Within LDA, Ti6NiAs2 (P-62m) is found to have a calculated bandgap of 0.00 eV.
Al2GaP2As (I4mm, No. 107) was studied in GGA-PBEsol, where its formation energy equals -0.22 eV per atom.
TaCu2 (Fmmm) was studied in GGA-PBEsol (remark: doubtful: it relaxed to a cell whose proportions differ from the given one's by over 8%), where its formation energy equals 0.10 eV per atom.
Within BEEF-vdW, In4GaAs4Bi (R3m) (remark: doubtful: it includes the strain energy of another functional's geometry) is found to have a formation energy of -0.15 eV per atom.